crystal, case, functional, remark, breaking Nb-Br bond distance at the TS [Å], magnitude of the imaginary frequency at the transition state in the rigid-slab approximation [cm⁻¹], net Bader charge of the adsorbate at the transition state [e], zero-point vibrational energy correction to the forward reaction barrier [eV]
Br loss from NbBr5* to give NbBr4* and Br* on the Si-terminated (10-12) facet of NbSi2 already carrying 13.7 Si adatoms per nm², periodic surface cell of 1.53 square nanometres, rev-vdW-DF2, "the layer has a lower arrangement that the search missed; the barrier may be too high, as the path starts above the reactants' lowest state; the surface itself rearranges", 4.23, 19, -0.90, -0.01